Computed values

GeO$_{6}$SiSn (P2) / rigid-ion Morse (force field) (remark: without LO-TO splitting) / top zone-centre optical mode: 1050 cm-1
InN$_{5}$Sc$_{4}$ (I4/m) / PET-OMat-S (machine-learned potential) / average volume per atom: 11.8 Å^3/atom
F$_{6}$RuTl$_{3}$ (Fm$\bar{3}$m) / DFT (PBEsol) / average DOS within approximately ±0.2 eV of the Fermi level: 0.749 states/eV per atom / spin polarization near the Fermi level: -99.99 % / largest atomic spin magnetic moment: 0.858 Bohr magnetons
BiNbO$_{6}$Pb$_{2}$ (P4/mmm) / r2SCAN meta-GGA / average DOS within approximately ±0.2 eV of the Fermi level: 0.182 states/eV per atom
WMoS3Se, sheet, -0.8% uniaxial strain in its plane, at right angles to a shortest lattice vector / DFT (PBEsol) / computed electronic band gap: 1.80 eV
fluorite-type nickel disilicide, +3% biaxial strain in the (110) plane, other dimensions held / optB88-vdW / average DOS within approximately ±0.2 eV of the Fermi level: 0.309 states/eV per atom / avg. Fermi velocity v$_{F}$: 6.921 10⁵ m/s
Ag$_{2}$CdLi (Fm$\bar{3}$m) / PET-MAD-S 1.6 (machine-learned potential) / single-crystal elastic constant C11: 61.43 GPa / single-crystal elastic constant C12: 62.37 GPa / single-crystal elastic constant C44: 32.84 GPa
MgNi$_{3}$O$_{4}$ (Pm$\bar{3}$n) / DFT (PBE) / mass density: 5.765 g/cc / average nearest-neighbor distance: 1.941 angstrom / cell length a: 5.340 angstrom / mean bond length between the Mg site and its 8 nearest neighbours: 2.312 angstrom
Mo2SeTe3 (P-6m2), -0.5% biaxial strain in the (0001) plane / PBE0@PBE / computed electronic band gap: 1.42 eV
Ga3As2Sb (F222), Imm2 order / DFT (PBEsol) / average volume per atom: 24.6 Å^3/atom
MgSn3O4 (Cm), +2.4% uniaxial strain along [001], other dimensions held / SevenNet-l3i5+D3(BJ) (machine-learned potential) (remark: doubtful: it relaxed to a cell whose proportions differ from the given one's by over 8%) / E$_{strain}$: 8.022 meV/atom / applied uniaxial stress (σ > 0 for tension): 1.091 GPa
MoPdS$_{4}$ (Imma) / r²SCAN+rVV10 / average volume per atom: 19.4 Å^3/atom
NbO$_{6}$Sc$_{2}$Sr (Pmc2$_{1}$) / DFT (PBEsol) / heat of formation: -3.10 eV per atom
V4C3Si (P63/mmc) / DFT (PBEsol) / heat of formation: -0.60 eV per atom
Fe$_{3}$GaMn$_{3}$Si (R3m), +0.5% uniaxial strain along [0001] / DFT (PBE) (remark: doubtful) / average Poisson strain: -0.085 %
K2NiF4-type C2S, +2% biaxial strain in the (110) plane, other dimensions held / DFT-LDA / computed direct band gap: 4.907 eV
Ga$_{2}$STe (P$\bar{6}$m2), -0.75% biaxial strain in the (0001) plane / PBE+D3(BJ) / (0001) out-of-plane strain: 0.466 %
Ag (Fm-3m) / AM05 / K$_{0}$: 110 GPa; vs measured: bulk modulus 101 GPa
C$_{3}$GeSi$_{4}$ (P$\bar{4}$3m), -0.5% uniaxial strain along [111] / DFT (PBEsol) (remark: doubtful) / average DOS within approximately ±0.2 eV of the Fermi level: 0.116 states/eV per atom
K2W3O9 (P-3m1), -1% uniaxial strain along [11-20] / DFT (PBEsol) / cell length a: 5.488 angstrom / lattice parameter c: 6.756 angstrom / mass density: 7.336 g/cc / average nearest-neighbor distance: 2.046 angstrom / shortest O–neighbor distance in the first coordination shell: 1.925 angstrom / d$_{max}$ from O to its first coordination shell: 1.959 angstrom
CoMnRu$_{2}$ (Imm2), on the lattice of MnFe2Co / DFT (PBE) / average nearest-neighbor distance: 2.358 angstrom / mean bond length between the Ru site and its 8 nearest neighbours: 2.505 angstrom
AlInN$_{2}$ (P3m1) / PBE0@PBE / computed direct band gap: 2.568 eV; vs measured: Al0.5In0.5N (alloy, wurtzite, P63mc): optical gap 2.56 eV (film, sputtered on sapphire, degenerate n-type 10^20-10^21 cm-3, Burstein-Moss shifted)
vacancy-ordered double perovskite cesium hexachlorohafnate / DFT (PBE) / average volume per atom: 34.4 Å^3/atom
GaGe$_{2}$SbTe$_{5}$ (P3m1) / r2SCAN meta-GGA / average DOS within approximately ±0.2 eV of the Fermi level: 0.249 states/eV per atom